cubic Ac1 Al2 in Fd-3m; DFT-r2SCAN; formation energy: -0.40 eV per atom
Y2Pd in Pnma; DFT-PBEsol; formation energy: -0.62 eV per atom
triclinic F48 K1 V15 in P-1; r2SCAN+U; formation energy: -3.14 eV per atom
triclinic Ag16 Cd7 Ge8 Pd1 S32 in P1; HSEsol; formation energy: -0.42 eV per atom
La7Ni8ScO16(O2)8 in P1; r2SCAN+U; formation energy: -1.87 eV per atom
cubic Lu1 Pd2 Sc1 in Fm-3m; DFT-r2SCAN; formation energy: -0.92 eV per atom
cubic Na7 O6 P1 in P213; DFT-r2SCAN; formation energy: -1.89 eV per atom
rhombohedral As30 Hg1 Sn10 in R-3m; r2SCAN+rVV10; formation energy: -0.03 eV per atom
rhombohedral Al1 Sb1 Te1 Zn1 in R3m; DFT-r2SCAN; formation energy: -0.41 eV per atom
Cu3Sc4O8 in R-3m; DFT-r2SCAN; formation energy: -2.65 eV per atom
Li3Zn4NbS8 in P-4; DFT-r2SCAN; formation energy: -1.11 eV per atom
Ta2CS2 in P63mc; r2SCAN+rVV10; formation energy: -1.08 eV per atom